Computed values

Within r2SCAN, a Zn atom (bonded to 4 O; 3.61 Å from the defect) at an O vacancy holding one H (charge -1; as H on metal; the missing O was bonded to 1 In and 3 Zn; nearest metals In at 1.6 Å, In at 1.8 Å, Zn at 2.0 Å, Zn at 3.6 Å and In at 3.9 Å) in amorphous InGaZnO$_4$ generated with a cooling rate of 270 K/ps (remark: not checked against measurements; a learned potential made the glass; metals trap two of the electrons, and in HSE06 such forms are almost never as stable as charge +1; includes a lasting rearrangement of the glass; without the cell's charged background, about 0.2 eV higher per unit of positive charge; with the core hole its sign may differ) is found to have an initial-state zinc 1s core-electron binding energy minus its mean value in the film without defects of -0.39 eV and a ΔE$_B$(Zn 1s, initial state) with respect to the same site in the defect-free cell of -0.34 eV.